Computed values

* Ge dangling bond backed by Si_2Ge, with added F, in the interface region of SiO₂ on a strain-relaxed Si₀.₅Ge₀.₅(001) substrate, within Si₀.₅Ge₀.₅, 0.6 Å from interface no. 2: HSE06 (remark: one site in one model; the site was built around H, so may be tight; a lower structure may be missing; not checked against measurements) binding energy E_b referenced to an isolated F atom, positive for a bound state, with the defect charge unchanged at 0 4.59 eV, binding energy relative to an isolated F atom (positive if bound) with the Fermi level at the valence band maximum of Si₀.₅Ge₀.₅ 4.59 eV, E_bind(F) (isolated-atom reference, exothermic positive, E_F at midgap of Si₀.₅Ge₀.₅) 4.59 eV, F binding energy relative to the gas-phase atom (positive when bound, electron chemical potential at the Si₀.₅Ge₀.₅ CBM) 4.15 eV
* amorphous In-Ga-Zn-O (In:Ga:Zn = 1:1:2), Zn atom (bonded to 4 O; 2.86 Å from the defect) at an O vacancy holding two H (charge +2; as one H on metal and a hydroxyl; the missing O was bonded to 1 Ga and 2 Zn; nearest metals Ga at 1.9 Å, Zn at 2.0 Å, Zn at 2.5 Å, Ga at 3.3 Å and Zn at 3.4 Å): r2SCAN (remark: such values missed their lab check; a learned potential made the glass) ⁶⁷Zn quadrupole coupling constant (C_Q) -20.7 MHz, electric field gradient asymmetry parameter 0.77
* α-Al₂O₃ [R-3c], Cl at the O position paired with La at the Al position, charge 0, spin 1/2, about C1 symmetry, nucleus: Al with 5 O at 1.79 to 1.95 Å and 1 Cl at 2.25 Å, 3.4 Å from the atom with the most spin: HSE06 (remark: this charge is never the stable one) integrated spin magnetization in the atom's Voronoi volume 0.013 electrons, local s-channel spin population (PAW-sphere projection) 0.006 electrons, integrated p spin density inside the atomic PAW sphere 0.003 electrons, d contribution to the site's PAW-sphere spin magnetisation 0.001 electrons
* amorphous In-Ga-Zn-O (In:Ga:Zn = 1:4:1), O atom (bonded to 1 In, 1 Ga and 1 Zn; 1.77 Å from the defect) at interstitial H (charge -1; as a hydroxyl; nearest metals Ga at 2.3 Å, Zn at 2.6 Å, Ga at 2.6 Å, In at 2.8 Å and Zn at 2.9 Å): HSE06 on r2SCAN geometries (remark: such values missed their lab check; a learned potential made the glass; metals trap two of the electrons, and in HSE06 such forms are almost never as stable as charge +1; includes a lasting rearrangement of the glass) ¹⁷O quadrupolar coupling constant C_Q -3.61 MHz
* Si₃Ge in the P-4m2 structure with 0.521% substitution of Si by Sb (1.9×10²⁰ cm⁻³), ordered alloy, charge-neutral dopants repeated periodically, Si_2Ge_2-coordinated site, cell at the pristine-host r2SCAN lattice, site symmetry mm2 (C2v), spin-orbit omitted: LAK on r2SCAN geometries (remark: not checked against measurements; another form is close in energy, and other methods may prefer it; the sampled k-points may miss some valleys) electron Fermi energy (E_F − E_c) with the donors replaced by host atoms and their electrons compensated by jellium 0.200 eV
* surface reaction Ni(CH₃N(CH₂)CH₂CH₂N(CH₃)CH₃)(ads) → Ni(ads) + CH₃N(CH₂)CH₂CH₂N(CH₃)CH₃(ads) on NiAl(100) (Al termination): harmonic transition-state theory on rev-vdW-DF2 (remark: this method missed its lab check on barriers; the barrier may be far too high, as the top wasn't joined to the reactant; no saddle, as the path falls straight to the products) log10 of the forward rate coefficient in s⁻¹ at 200 °C 5.8, log10 of the forward rate coefficient in s⁻¹ at 300 °C 7.1, log10 of the forward rate coefficient in s⁻¹ at 400 °C 8.0, log10 of the reverse rate coefficient in s⁻¹ per surface site at 300 °C, for unit coverages of the reacting species 9.9
* aluminum and tantalum co-doped Hf₀.₅Zr₀.₅O₂, monoclinic P21/c polymorph, 6.25% and 6.25% of cation sites respectively, epitaxial constraint: polar phase (001), biaxial strain 0%, orientation of lowest energy for this phase, 1 SQS, Hf₁₄Zr₁₄Al₂Ta₂O₆₄: r2SCAN+rVV10 mean q_B(Al) 2.60 e, mean q_B(Hf) 2.72 e, mean q_B(Zr) 2.68 e, mean q_B(Ta) 3.04 e, mean q_B(O) -1.36 e
* reaction Ir(cod)(Cp)* → Ir(cyclo[CCH2CH2CHCHCH2CH2CH])(Cp)* + H* on Ir(111) precovered with 7.4 O per nm², 1.61 nm² cell, cod: 1,5-cyclooctadiene: RPBE//rev-vdW-DF2 (remark: the barrier may be too high, as the path starts above the reactants' lowest state) transition-state destabilization relative to the clean surface, both energies referenced to the gas (positive = less stable) 0.08 eV
* wurtzite AlN with Sr on 8.33% of the cation sites and Hf on 8.33% of the cation sites, stress-free, one quasi-random Al40Sr4Hf4N48 cell, uniform polarization reversal through the layered hexagonal structure: LDA (remark: not checked against measurements) transition-state energy for polarization switching, relative to the initial polar state 217.2 meV per formula unit, relative energy of the reversed state (initial state = 0, dopants not redistributed) 24.4 meV per formula unit, spontaneous polarisation along c, taken as half the switched charge 124.3 μC/cm²
* 2H-AlN, Ru at the Al position, charge 0, spin 1/2, about C1 symmetry, nucleus: Al with 4 N at 1.84 to 1.89 Å, 3.21 Å from the atom with the most spin: DD-PBE0 on HSE06 geometries (remark: the isotropic part lacks core polarization) ²⁷Al isotropic hyperfine coupling constant 17.3 MHz, ²⁷Al anisotropic hyperfine constant b (A∥ = a + 2b) 1.50 MHz
* Al [Fm-3m], Zn randomly substituted for Al, concentration of 25.0 per 100 host sites: PBEsol root-mean-square displacement of atoms from their ideal lattice positions 0.03 Å, largest principal strain against the perfect crystal at equal volume, in any cell, uncertain by up to 2 points 1.5 %
* monoclinic ZrO₂(-111) hydroxylated to 4.5 bridged OH groups/nm², O atom (bonded to C and Hf, and to Zr of the surface; one of 2 alike) of intact adsorbed Hf(OMe)4, θ = 0.75 nm⁻²: r2SCAN+rVV10 (remark: a bond of the surface opens) d(O–C) 1.42 Å, d(O–Hf) 2.08 Å, O–Zr bond length to the surface 2.27 Å, height h above the top non-H atom of the adsorbate-free slab 0.7 Å
* monoclinic HfO2(010) between Mo(110) electrodes with 5.6 more O per nm², added O atom (bonded to 3 Hf at 2.07 to 2.11 Å; 3.8 Å into the monoclinic HfO2(010) from the electrode's outer plane) at interstitial O (3.8 Å into the monoclinic HfO2(010) from the electrode's outer plane) in a stack: LAK ΔSCF on r2SCAN geometries (remark: atoms' shifts narrowly missed their lab check; one small model of the interface; includes a wider rearrangement of the stack; atoms move off their sites; the shift's zero is unsure by a few tenths of an eV) O 1s core-level binding-energy shift ΔE_B from the mean peak position 3 to 5.5 Å from the metal in monoclinic HfO₂(010) with the defect absent -0.25 eV
* the gas-phase oxidative addition WCp2 + N2H4 → W(NH2)2Cp2: ωB97M-V on a saddle from the learned potential OrbMol-v2 (remark: not checked against measurements; DFT didn't confirm this saddle; strong spin-orbit coupling is left out) singlet transition-state energy without ZPE relative to the free reactants 175.4 kJ mol⁻¹, electronic energy of the transition state with respect to the separated reactants, triplet pathway 186.5 kJ mol⁻¹
* MgZn3Se4 [P-43m], In on Mg's site, an ordered alloy: r2SCAN Bader charge on In for defect charge state q = +1 1.17 e
* (111) surface of nickel carrying 4.8 Cl per nm² on the terrace, etch step *NiCl + *Cl → NiCl2(g) (the Ni is an adatom, and takes Cl from the terrace), simulation cell with a 0.83 nm² cross-section parallel to the surface: r2SCAN+rVV10 (remark: not checked against measurements; another form of the site takes a further ligand with no barrier; the saddle may be that of another motion) activation energy barrier 0.13 eV, reverse activation energy from the adsorbed products 0.26 eV
* substitutional Rh at the Ti site 5.1 Å below the Si/Ti-terminated TiSi(210) surface, b < c < a setting: BEEF-vdW on rescaled rev-vdW-DF2 geometries (remark: the same calculation in rev-vdW-DF2 missed its lab check on pure metals) formation energy of substitutional Rh on the Ti site (referenced to the elemental solids) 1.13 eV
* amorphous Al₂O₃ film on amorphous SiO₂, O vacancy (charge +1; spin moment 1 μB; 2.6 Å into the amorphous Al2O3 from the interface; nearest its centre are Al at 1.8 Å, O at 2.0 Å and O at 2.3 Å) in a stack: PBEsol on HSE06 geometries (remark: atoms' shifts narrowly missed their lab check; one small model of the interface) initial-state O 1s BE shift due to the defect for the atom with the higher of 2 distinct values 3.2 Å from its center 0.72 eV, initial-state Al 2p core-electron binding energy shift (ΔCEBE) induced by the defect on one atom lying 3.4 Å from its centre, the lower in value of 2 classes at that radius 0.25 eV, initial-state Al 2p BE shift due to the defect for the atom with the higher of 2 distinct values 3.4 Å from its center 0.45 eV, initial-state O 1s core-electron binding energy shift (ΔCEBE) induced by the defect on one atom lying 3.4 Å from its centre, the lower in value of 2 classes at that radius 0.19 eV, initial-state O 1s BE shift due to the defect for the atom with the higher of 2 distinct values 3.4 Å from its center 0.36 eV
* initially bare Rh(100), after adsorbing 10.5 S per nm², reaction S(g) → S(surface), 1.15 nm² cell: rev-vdW-DF2//r2SCAN+rVV10 (remark: r2SCAN+rVV10 missed its lab check; a rebuilt layer, which a real surface needn't reach; r2SCAN+rVV10's magnetism here may be an artefact) integral reaction energy at this coverage, averaged from zero coverage -5.10 eV
* bare Si(100), with buckled dimers (p(2×2)), N atom (bonded to 2 C and Ta) of intact adsorbed Ta(NtBu)(NEt2)3, coverage 0.42 per nm²: r2SCAN+rVV10 (remark: at best metastable, as a reacted form is lower) minimum bond distance r_min(N–C) 1.47 Å, largest bonded N–C distance 1.48 Å, d(N–Ta) 2.01 Å, height h above the top non-H atom of the adsorbate-free slab 3.6 Å
* monoclinic Ga₂O₃, Ca at the Ga position paired with Li at the Ga position, charge -1, on the Ga site with 4 O at 1.84 to 1.87 Å and the Ga site with 6 O at 1.94 to 2.07 Å, atom: Li with 4 O at 1.79 to 1.92 Å, part of the defect: PBEsol ΔSCF on r2SCAN geometries (remark: such values missed their lab check, which had only other elements) Li 1s core-level binding energy shift relative to substitutional Li on the Ga site in charge state -2 0.42 eV
* AlEt3 adsorbed on hydroxylated bixbyite In2O3(111), with 3.4 bridging OH per nm², coverage 0.56 × 10¹⁴ cm⁻², molecular state: HSE06-D3//r2SCAN+rVV10 (remark: not checked against measurements; counts from the monomer, though the vapour can be largely dimers; at best metastable, as a reacted form is lower in r2SCAN+rVV10) adsorption energy, defined as E(adsorbate/surface) − E(surface) − E(free adsorbate) -2.37 eV
* inward diffusion of F at the Si-terminated PtSi(011) surface, axes b < a < c, the most weakly bound atom of an adsorbed layer of 5.1 F atoms/nm² (4 per cell), with the others left on the surface, from its most stable site up to 2.37 Å deep to that 2.37 to 4.73 Å deep: r2SCAN+rVV10 on rescaled rev-vdW-DF2 geometries (remark: not checked against measurements) E_a (overall, without ZPE) 2.07 eV
* Si at the Σ13 (510)[001] symmetric tilt grain boundary in bcc W, interstitial, 1.3 solute atoms per nm²: r2SCAN + Landauer transport (remark: this method missed its lab check on pure metals' clean boundaries; may not be converged) change in specific resistance relative to the clean grain boundary 0.001 fΩ m², resistance-area product 0.789 fΩ m², mean electron reflectivity 41.0 %, Landauer conductance per unit area 0.5189 ×10¹⁵ S/m²
* gaseous Se(NH2)(NEt2), name: amido(diethylamido)selenium: ωB97M-V//ωB97X-D3(BJ) (remark: not checked against measurements; the ion is at best metastable) IE_ad 7.24 eV, adiabatic electron affinity (EA_a) -0.13 eV, first VDE of the corresponding monoanion 1.58 eV
* N on O's site in amorphous Ga-Zn oxide (Ga:Zn = 5:1), at an O site originally bonded to Ga at 1.84 Å, Ga at 1.88 Å, Ga at 1.90 Å: DD-PBE0 (remark: a learned potential made the glass; not checked against measurements, and a related check on crystals missed; a single hole may be bound too weakly; one site in one model) effective correlation energy U 0.69 eV
* β-Si₃N₄(0001) slab with 6.0 NH₂ and 6.0 NH surface sites per nm², reaction N-ZrCl2(NH2)* + NH3 → N-ZrCl(NH2)2* + HCl (co-reactant's ligand exchange; following N-H* + ZrCl4 → N-ZrCl3* + HCl and then N-ZrCl3* + NH3 → N-ZrCl2(NH2)* + HCl; the grafted Zr is bonded to one N and three NH2 of the surface), calculated in a cell of 1.50 square nanometers: r2SCAN+rVV10 ε_HOMO of the starting slab relative to the vacuum level -5.60 eV, energy of the slab's lowest unoccupied state relative to the vacuum level before reaction -2.11 eV, E_HOMO − E_vac of the slab after the reaction step with any gaseous product removed -5.23 eV, slab LUMO energy relative to vacuum after the reaction step (any gaseous product removed) -1.27 eV
* Ni3 Si1 [Pm-3m], Mg diffusing by the vacancy mechanism, Ni sublattice, paired with V_Ni, rich limits at the elemental references or the onset of spontaneous vacancy formation, other compounds not considered: RPBE on r2SCAN geometries (remark: the same calculation in r2SCAN missed its lab check; an upper bound; diffusion in real samples may be far faster) activation energy for diffusion including vacancy formation in the nickel-rich limit 2.21 eV, activation energy for diffusion including vacancy formation in the silicon-rich limit 1.64 eV
* Mo1 P1 [P-6m2], Hf diffusing by the vacancy mechanism, replacing molybdenum, with a molybdenum-site vacancy as its partner: RPBE on r2SCAN geometries (remark: the same calculation in r2SCAN missed its lab check; a structure wasn't relaxed in its final electronic state; a saddle isn't fully relaxed) E_a for diffusion at constant c_v 3.81 eV
* bare Si0.5Ge0.5(100), with buckled dimers (p(2×2)), surface Ge atom (bonded to Si and 2 Ge, and to O of the adsorbate; 0.6 Å below the adsorbate-free surface's top heavy atom) beside intact adsorbed O2, coverage 0.82 per nm²: PBEsol ΔSCF on r2SCAN+rVV10 geometries (remark: one random arrangement of the alloy; a 3p hole stands in for the 3d one; at best metastable, as a reacted form is lower) Ge 3d5/2 BE (vs. E_vac of the adsorbate-free surface, one-point calibration to experiment) 34.27 eV, Ge 3d5/2 core-level shift with respect to the substrate line 0.35 eV
* gas-phase ion-pair formation e⁻ + Mg(NH2)(NHtBu) → Mg(NH2)⁻ + NHtBu⁺ (rearranged) + e⁻: ωB97M-V//ωB97X-D3(BJ) (remark: not checked against measurements) thermochemical threshold E_th(0 K) 7.23 eV
* Ru(acac)2(CO)₂* → Ru(CH₃C(O)CHC(CH₂)O)(acac)(CO)₂* + H* on Ru(0001)/CH₃ (5.0 CH₃ per nm²), 1.59 nm² cell, acac: acetylacetonate: rev-vdW-DF2 (remark: this method missed its lab check on clean surfaces' barriers) reaction barrier measured from the adsorbed reactant 0.18 eV, transition-state destabilization relative to the clean surface, both energies referenced to the gas (positive = less stable) 1.48 eV